compound, symmetry, case, method, density of electronic states g(E) within roughly 0.2 eV on either side of the Fermi level [states/eV per atom], ΔE vs. the undeformed cell [meV per atom], "average in-plane normal stress (+ tensile, − compressive) [GPa]"
Sn4C3Ge, P3m1, "biaxial ε_∥ = -1.2%, (11-20) plane", LDA, 0.153, 3.265, -2.629